First-principles data

[revPBE] Ni3Pt (Fm-3m): mean density of states in a window of roughly ±0.2 eV centred on EF = 1.633 states/eV per atom, average electron speed at the Fermi level = 2.321 10⁵ m/s, spin polarisation near the Fermi level = -57.21 %, largest on-site spin moment = 0.649 Bohr magnetons
[DFT-LDA] CoNi3Si4 (Pm), uniaxial [010] strain of +3%: mean density of states in a window of roughly ±0.2 eV centred on EF = 0.295 states/eV per atom
[DFT-LDA] BaVSe3 (P63/mmc), FM: mean density of states in a window of roughly ±0.2 eV centred on EF = 0.841 states/eV per atom, spin polarisation near the Fermi level = 68.35 %, largest on-site spin moment = 0.846 Bohr magnetons
[vdW-DF-cx] CoNiCuSn (P21/m), uniaxial [001] strain of +1.5%: mean density of states in a window of roughly ±0.2 eV centred on EF = 1.014 states/eV per atom, spin polarisation near the Fermi level = -48.92 %, largest on-site spin moment = 1.149 Bohr magnetons
[LAK] Cr3Pb (Pm-3n), on the lattice of Cr3Ga: mean density of states in a window of roughly ±0.2 eV centred on EF = 0.831 states/eV per atom, largest on-site spin moment = 0.000 Bohr magnetons
[r2SCAN meta-GGA] GaB2N2Sb (Cm): mean density of states in a window of roughly ±0.2 eV centred on EF = 0.213 states/eV per atom
[SCAN] ZrMoN2 (P-6m2): mean density of states in a window of roughly ±0.2 eV centred on EF = 0.359 states/eV per atom, average electron speed at the Fermi level = 4.522 10⁵ m/s
[GGA-PBE] Nb3Se4S2, sheet: mean density of states in a window of roughly ±0.2 eV centred on EF = 0.604 states/eV per atom
[r2SCAN meta-GGA] full-Heusler MoCo2Ge: mean density of states in a window of roughly ±0.2 eV centred on EF = 0.305 states/eV per atom, average electron speed at the Fermi level = 2.654 10⁵ m/s, spin polarisation near the Fermi level = 96.58 %, largest on-site spin moment = 1.453 Bohr magnetons
[GGA-PBE] TaNbCN (Pmm2), biaxially strained by -1.2% in the (010) plane: mean density of states in a window of roughly ±0.2 eV centred on EF = 0.540 states/eV per atom, average electron speed at the Fermi level = 3.719 10⁵ m/s, energy difference ΔE with respect to the unstrained lattice = 7.423 meV atom⁻¹, average in-plane stress (σxx + σyy)/2 (tensile > 0) = -8.687 GPa
[LAK] ScAlGeO (R-3m): mean density of states in a window of roughly ±0.2 eV centred on EF = 0.100 states/eV per atom
[SCAN] WVC2 (Pmm2), applied [001]–[100] shear of +3.6%: mean density of states in a window of roughly ±0.2 eV centred on EF = 0.726 states/eV per atom, average electron speed at the Fermi level = 2.959 10⁵ m/s
[revPBE] LiPd (P-6m2): mean density of states in a window of roughly ±0.2 eV centred on EF = 0.293 states/eV per atom, average electron speed at the Fermi level = 7.701 10⁵ m/s
[DFT-LDA] InBAs2 (P-4m2), biaxially strained by +3% in the (001) plane: mean density of states in a window of roughly ±0.2 eV centred on EF = 0.036 states/eV per atom, energy difference ΔE with respect to the unstrained lattice = 14.28 meV atom⁻¹, average in-plane stress (σxx + σyy)/2 (tensile > 0) = 3.732 GPa
[r2SCAN meta-GGA] stannite Cu2FeSnS4: mean density of states in a window of roughly ±0.2 eV centred on EF = 0.075 states/eV per atom, spin polarisation near the Fermi level = -59.29 %, largest on-site spin moment = 3.243 Bohr magnetons
[GGA-PBEsol] HfSnS4 (Cmmm), external pressure of 3 GPa: mean density of states in a window of roughly ±0.2 eV centred on EF = 0.071 states/eV per atom
[GGA-PBE] K2WCl6 (Fm-3m), biaxially strained by -1% in the (001) plane: mean density of states in a window of roughly ±0.2 eV centred on EF = 1.226 states/eV per atom, energy difference ΔE with respect to the unstrained lattice = 0.416 meV atom⁻¹, average in-plane stress (σxx + σyy)/2 (tensile > 0) = -0.197 GPa
[GGA-PBE] Al2Ru (P-3m1): mean density of states in a window of roughly ±0.2 eV centred on EF = 0.614 states/eV per atom, average electron speed at the Fermi level = 5.071 10⁵ m/s
[MS2] Ti2HfCN2 (P-3m1): mean density of states in a window of roughly ±0.2 eV centred on EF = 0.325 states/eV per atom
[DFT-LDA] ScBSb2 (Pmma): mean density of states in a window of roughly ±0.2 eV centred on EF = 0.768 states/eV per atom
[GGA-PBEsol] TaNiSi2 (P4/mmm): mean density of states in a window of roughly ±0.2 eV centred on EF = 0.622 states/eV per atom
[PW91] RuNi (R-3m): mean density of states in a window of roughly ±0.2 eV centred on EF = 1.409 states/eV per atom
[rev-vdW-DF2] WMo3SeTe7, sheet: mean density of states in a window of roughly ±0.2 eV centred on EF = 0.248 states/eV per atom
[GGA-PBE] ScHF (F-43m): mean density of states in a window of roughly ±0.2 eV centred on EF = 0.611 states/eV per atom, average electron speed at the Fermi level = 2.863 10⁵ m/s, Voigt–Reuss–Hill shear modulus = 32.26 GPa, Young's modulus (Voigt–Reuss–Hill average) = 87.00 GPa, stiffness matrix element C11 = 143.2 GPa, stiffness matrix element C12 = 71.87 GPa